Simulation summary

| formula | space group | system | theory | remark | result |
|---|---|---|---|---|---|
| Sn–O bond-breaking reaction between OH⁻ and Sn(OH)3-OSi(OH)3 (tin silicate in the cluster approximation) under aqueous conditions | - | hydrolysis in 1 M etchant with 3 extra explicit solvent waters | PBE0-D3(BJ)/SMD//B3LYP-D4 | this method missed its lab check; rough, as its top isn't a saddle; the metal has fewer neighbors than in many solids, so may react far more easily than its film; the metal may hold too few waters; ωB97M-V's barriers on metals are below measured ones; forms with a further bridge, which can be much lower, were left out | activation free energy at 25 °C (largest rise from the reactants or any earlier minimum) 29.3 kJ mol⁻¹; base-10 logarithm of the per-bond Eyring rate in s⁻¹ at 25 °C and an etchant concentration of 1 mol L⁻¹ 7.7 |
| Si(CH3)2(OH)* on Mo(110) | - | - | rev-vdW-DF2 | - | net QTAIM charge on the adsorbate -0.34 e; ΔWF on adsorption, 1.12 nm² per adsorbate -0.71 eV; upper end of the adsorbate's harmonic vibrational spectrum 3614 cm⁻¹ |
| SiHF* → SiH* + F* on Rh(111) | - | - | rev-vdW-DF2 | - | F-Si separation at the saddle point for the dissociating bond 2.64 angstrom; magnitude of the TS imaginary frequency with the slab atoms held fixed 102 cm⁻¹; net Bader charge on the adsorbate in the activated complex 0.36 e; zero-point energy correction to the forward activation energy -0.04 eV |
| a-InGaZnO (In:Ga:Zn = 4:1:1) | - | O atom (bonded to 1 In, 1 Ga and 2 Zn at 1.88 to 2.22 Å), defect-free, melt-quenched sample 4 | r2SCAN with semicore states | such values missed their lab check; a learned potential made the glass | oxygen-17 quadrupolar coupling C_Q -3.33 MHz |
| amorphous In-Ga-Zn oxide (In:Ga:Zn = 1:3:6) | - | O atom (bonded to 1 In and 3 Zn; 3.32 Å from the defect) at an O vacancy (charge +2; the missing O was bonded to 4 Zn; nearest metals Zn at 2.2 Å, Zn at 2.3 Å, Zn at 2.5 Å, Zn at 2.6 Å and Zn at 2.7 Å) | HSE06 on r2SCAN geometries | such values missed their lab check; a learned potential made the glass | oxygen-17 quadrupolar coupling C_Q 2.31 MHz |
| the gas-phase reaction MoOF → MoO + F | - | - | optB88-vdW//PBE0-D3(BJ) | - | enthalpy change for the reaction at 298 K 612.9 kJ mol⁻¹ |
| Na2HgPb | Cmcm, No. 63 | unit cell chosen so that a > b > c | DFT-r2SCAN | - | unit cell dimension a 9.645 angstrom; unit-cell parameter b 7.896 angstrom; lattice parameter c 6.055 angstrom |
| loss of one N atom from adsorbed HCN to the Ir(111) surface, leaving CH* and N*, at a carbon precoverage of 3.9 atoms per nm² | - | slab area 1.03 × 10⁻¹⁴ cm² per cell | rev-vdW-DF2 | this method missed its lab check on clean surfaces' barriers; the barrier may be too high, as the path starts above the reactants' lowest state; the layer rearranges into a higher form than its reference, and a lower one may exist; the search may have missed a lower arrangement of the layer | activation energy (Ea) relative to the adsorbed reactant state 1.48 eV; reverse activation barrier from the separately adsorbed products 1.72 eV; transition-state energy relative to the gas-phase reactant 0.45 eV; transition-state destabilisation relative to the clean surface, both energies referenced to the gas (positive = less stable) 1.01 eV |
| one Mn atom on free-standing monolayer 1H-MoTe2 with one Mo vacancy | - | - | r2SCAN+rVV10 | not checked against measurements; a trap on the path costs more to leave; leaving the opening costs more | Eb for penetration through the sheet, from the landing site 0.44 eV |
| pseudomorphic Cu on Pt(100) | - | - | RPBE | the same calculation in r2SCAN+rVV10 missed its lab check on wetting | formation energy per atom of monolayer 1 relative to the unstrained bulk metal (negative = wetting) -0.35 eV; differential formation energy per atom of monolayer 2 (reference: unstrained bulk metal) 0.04 eV; differential formation energy per atom of monolayer 3 (reference: unstrained bulk metal) 0.01 eV; change in surface free energy from the first ML at 0 K, with the metal chemical potential set to the bulk metal -0.70 J/m²; first-layer binding energy per atom with respect to isolated gas-phase atoms (positive if bound) 3.39 eV; energy per atom for the first ML to go subsurface, under the outermost substrate layer 0.07 eV |
| In on Sn's site in free-standing monolayer SnSe (puckered) | - | - | DFT-HSE06 | such sites, shapes and spins missed their lab check | N_↑ − N_↓ (q = -1) 0.0 μB; separation between the In atom and its closest neighbour, Se, for q = -1 2.98 angstrom; In Bader charge, charge state -1 0.59 e |
| gas-phase dissociative ionization e⁻ + Co(CO)(NO)(CNMe) → Co(CO)(NO)⁺ + CNMe + 2 e⁻ | - | CNMe: methyl isocyanide | r2SCAN-D4//ωB97X-D3(BJ) | not checked against measurements | minimum energy thermochemically required for the reaction at 0 K 9.79 eV |
| amorphous ternary oxide containing indium and gallium in a mole ratio of 1 to 1 | - | Ga atom (neighbours O at 1.84, 1.86, 1.91 and 1.93 Å; nearest metal Ga at 3.23 Å; 4.41 Å from the defect) at an O vacancy (charge +1; the missing O was bonded to 3 In and 1 Ga; nearest metals Ga at 1.8 Å, In at 2.3 Å, In at 2.6 Å, In at 2.7 Å and Ga at 3.6 Å) | DFT-r2SCAN | a learned potential made the glass; this form is never the stable one in HSE06 | spin-up minus spin-down s-electron count in the atomic PAW sphere 0.005 electrons; p-orbital spin population in the atom's PAW sphere 0.005 electrons; spin-up minus spin-down d occupation in the atom's PAW sphere 0.002 electrons |
| adsorbate-free Mo(110) against non-crystalline Si3N4 with 4.3 NH2 and 4.3 NH per square nanometre | - | initial uptake of tetrakis(dimethylamido)molybdenum after the inhibitor acetylacetone (enol) (100 Pa; a full layer wherever it stays), at 10 Pa precursor | transition-state theory on optB88-vdW//r2SCAN+rVV10 (no better than guessing on published processes) | r2SCAN+rVV10 missed its lab check on sticking probabilities; first steps on ideal surfaces, not a film's selectivity; one patch of a glass that a learned potential made; the limits are for a further step that takes 1 s or no time; the reference surface relaxed to a lower form; the slab has a lower form; this approach missed its lab check on selectivity; uptake on Mo(110) may be too high | lower bound on the orders of magnitude by which uptake is faster on Mo(110) than on Si3N4 at 150 °C 34.3; lower bound on the orders of magnitude by which uptake is faster on Mo(110) than on Si3N4 at 250 °C 27.3; lower bound on the orders of magnitude by which uptake is faster on Mo(110) than on Si3N4 at 350 °C 22.5; upper limit of log10 of the uptake rate on Mo(110) over that on Si3N4 at 150 °C 56.5; upper limit of log10 of the uptake rate on Mo(110) over that on Si3N4 at 250 °C 45.2; upper limit of log10 of the uptake rate on Mo(110) over that on Si3N4 at 350 °C 37.5 |
| freestanding (100) film of orthorhombic TiO2 (brookite, space group Pbca) with a thickness of 6 cation layers | - | orientation given for a 9.2 × 5.4 × 5.1 Å bulk cell, top and bottom each with 1 × (O exchanged for 2 F) per 28 Å² | r2SCAN+rVV10 | not checked against measurements | surface energy σ (mean of both faces, relative to the crystal and free HF and H2O at 0 K) 0.30 J/m²; oxygen-to-fluorine substitution energy of the bare film per O replaced by 2 F (reactant HF, byproduct H2O, negative if favorable) -1.869 eV; absolute value of the vacuum-level discontinuity across the film 0.00 eV; ionization energy shift with respect to the bare film (referenced to the bulk band edge, average of both faces) 0.70 eV |
| Mg in place of one Co atom 3.0 Å below the Co/Si-terminated CoSi(100) surface | - | - | RPBE on rescaled rev-vdW-DF2 geometries | the same calculation in rev-vdW-DF2 missed its lab check on pure metals; the clean slab may be magnetic | incorporation energy of Mg in place of Co with respect to crystalline Mg and ferromagnetic crystalline Co 1.85 eV |
| amorphous InGaZnO4 | - | In atom (bonded to 5 O; to 6 O without the defect; 1.93 Å from the defect) at an O vacancy (charge 0; the missing O was bonded to 1 In, 1 Ga and 1 Zn; nearest metals Zn at 1.6 Å, Ga at 1.9 Å, In at 1.9 Å, Ga at 2.6 Å and Ga at 3.0 Å) | DFT-r2SCAN | not checked against measurements; a learned potential made the glass; with the core hole its sign may differ | initial-state In 1s binding energy relative to the average for indium in the defect-free film -0.06 eV; change in the atom's initial-state In 1s binding energy on introducing the defect 0.20 eV |
| isolated neutral Mn–W atom pair | - | lowest-energy state found, classical scattering from the repulsive branch, W incident on Mn at rest, as a function of laboratory energy | scalar-relativistic r2SCAN | not checked against measurements | stopping cross section due to elastic nuclear collisions at 435 eV 586 eV Å²; stopping cross section due to elastic nuclear collisions at 1304 eV 1180 eV Å²; stopping cross section due to elastic nuclear collisions at 4346 eV 2340 eV Å²; stopping cross section due to elastic nuclear collisions at 13039 eV 3880 eV Å² |
| the gas-phase ion-pair formation e⁻ + Hf(NMe2)(OEt) → Hf(OEt)⁺ + NMe2⁻ + e⁻ | - | - | ωB97M-V//ωB97X-D3(BJ) | not checked against measurements | minimum energy thermochemically required for the reaction at 0 K 9.37 eV |
| NH3-assisted hydrolysis of the Si–N bond in the silicon nitride cluster model Si(NH2)2(OH)-NHSiH3 in aqueous solution | - | extra explicit waters: 3, etchant: 1 M, mechanism: associative | ωB97M-V/SMD//B3LYP-D4 | this method missed its lab check; ωB97M-V's Si-N barriers are far below those from measured etch rates | activation free energy at 25 °C (largest rise from the reactants or any earlier minimum) 57.4 kJ mol⁻¹; base-10 logarithm of the per-bond Eyring rate in s⁻¹ at 25 °C and an etchant concentration of 1 mol L⁻¹ 2.7; decimal logarithm of the second-order Eyring rate coefficient per bond in dm³ mol⁻¹ s⁻¹ at 25 °C and infinite dilution 2.7 |
| fluorinated w-ZnO(10-10) (11.9 F/nm²) | - | reaction Zn* + F* + CH3OH(g) → Zn(OCH3)* + HF(g) at a top Zn atom (originally bonded to 4 F and 1 O), periodic surface cell, 1.34 nm² in area | rev-vdW-DF2//r2SCAN+rVV10 | not checked against measurements; the surface is metastable, as it has a lower form | energy of reaction for ligand uptake -0.09 eV |
| Si-site Sb at the symmetric tilt grain boundary with (112) boundary plane and [1-10] tilt axis in C11b MoSi2 | - | substitutional for Si in the GB plane, 0.82 nm² per solute | DFT-r2SCAN | not checked against measurements; the solute relaxes over 1 Å off that site | energy of the segregated solute minus that of the solute on a substitutional site in bulk MoSi2 -0.90 eV |
| amorphous SiO2 network averaging 1/6 OH group per Si atom (model stoichiometry Si36O75H6) | - | reaction Si-O + H2 → Si-H + H-O of one molecule with one Si-O bond, attack on the Si of an SiO4 unit at one 1.63 Å bond chosen for a low saddle point, leaving O shared by 2 Si with a bridging angle of 138° | r2SCAN+rVV10 | not checked against measurements; the glass is a bond-switching model | ΔE(free molecule + empty glass → pre-reaction complex) -0.11 eV |
| amorphous Ta2O5 surface with an OH density of 4.7 nm⁻² | - | full inhibitor layer of bis(dimethylamino)dimethylsilane (bound by SiMe2(NMe2)2 + H* → SiC4H12N* + C2H7N), lateral cell area 1.27 nm², 3.1 molecules per square nanometre | ωB97M-V//r2SCAN+rVV10 | r2SCAN+rVV10 missed its lab check on layers' densities and losses; one patch of a glass that a learned potential made; the slab has a lower form | mean ΔE_rxn per molecule -1.32 eV; reaction energy for returning the most weakly bound molecule to the layer -1.07 eV |
| a-InGaZnO (In:Ga:Zn = 2:3:1) | - | Zn atom (bonded to 4 O at 1.96 to 1.99 Å), defect-free, melt-quenched sample 2 | r2SCAN with semicore states | such values missed their lab check; a learned potential made the glass | ⁶⁷Zn quadrupole coupling constant (C_Q) -20.3 MHz |
| a-InGaZnO (In:Ga:Zn = 5:1:6) | - | O atom (of a hydroxyl; neighbours Zn at 2.10 Å (which has 4 O), In at 2.28 Å (5 O), In at 2.36 Å (6 O); H at 0.998 Å; 1.0 Å from the defect) at interstitial H (charge +1; as a hydroxyl; nearest metals Zn at 2.5 Å, In at 2.6 Å, In at 2.7 Å, In at 3.1 Å and Ga at 3.2 Å) | HSE06 on r2SCAN geometries | such values missed their lab check; a learned potential made the glass | oxygen-17 quadrupolar coupling C_Q -4.04 MHz; quadrupole asymmetry parameter η 0.57 |
| GaN:Mg (P6₃mc) with [Mg] = 9.2×10²⁰ cm⁻³ (2.08% of Ga sites) | - | neutral dopants in a periodic supercell, undoped r2SCAN lattice parameters, without SOC | DFT-r2SCAN | not checked against measurements | relative band velocity at EF (doped/undoped, with the dopant-array band-folding correction) 0.93; Bloch character of the unfolded band at the Fermi energy 91 %; Mg character of the band at the Fermi surface 0.5 %; contribution of the replaced host atom to the band at the Fermi surface before doping 0.5 % |
| interstitial chlorine in amorphous indium gallium oxide (In:Ga = 1:2) | - | site where the -1 charge state is a chloride anion, Cl coordinated to one Ga at 2.50 Å and two In at 2.85 and 2.87 Å, EF at the conduction band edge, with respect to 1/2 Cl2 | DFT-HSE06 | a learned potential made the glass; not checked against measurements; one site in one model | formation energy at charge -1 -0.21 eV |
| the gas-phase reaction Al(C2H5)2(CH3) → Al(C2H5)(CH3) + C2H5 | - | - | ωB97M(2)//PBE0-D3(BJ) | not checked against measurements | enthalpy change for the reaction at 298 K 326.5 kJ mol⁻¹ |
| amorphous SiO2 with 4.1 OH per nm² | - | reaction MoF6 → MoF5* + F* at a full inhibitor layer of bis(dimethylamino)dimethylsilane (bound by SiMe2(NMe2)2 + H* → SiC4H12N* + C2H7N; 2.1 per nm²), less one molecule per cell,, 1.45 nm² cell, gas at 10 Pa | transition-state theory on HSE06-D3(BJ)//r2SCAN+rVV10 | not checked against measurements; a product has no bond to the surface, and might desorb; its electronic state is in doubt; one patch of a glass that a learned potential made; the product can fall back, so it assumes a further step that takes 1 s; the reference layer relaxed to a lower form; the slab has a lower form; with estimated vibrations | log10 of net reaction events per site per second at 250 °C, disregarding competing reactions -14.6; log10 of net reaction events per site per second at 400 °C, disregarding competing reactions -11.3; log10 of net reaction events per site per second at 550 °C, disregarding competing reactions -9.1 |
| phenol adsorbed on bare C54-TiSi2(001) | - | molecularly adsorbed at 0.64 per nm² | r2SCAN+rVV10 | the thin slab distorts; the surface is metastable, as it has a lower form | energy cost of deforming the surface to its adsorbed geometry 0.36 eV; energy cost of distorting the adsorbate from its free geometry to its adsorbed geometry 2.91 eV; interaction energy of adsorbate and substrate frozen in their adsorbed geometries -4.64 eV; Ec^nl contribution to E_ads -0.56 eV |
| cyclo[CH(CH3)CH2CH2CH2CH2] on the Si termination of PtSi(011) (axis setting b < a < c) | - | - | rev-vdW-DF2 | - | ΔE_ZPE upon adsorption 0 eV; net QTAIM charge on the adsorbate -0.06 e; ΔWF on adsorption, 1.58 nm² per adsorbate -0.10 eV; upper end of the adsorbate's harmonic vibrational spectrum 2993 cm⁻¹ |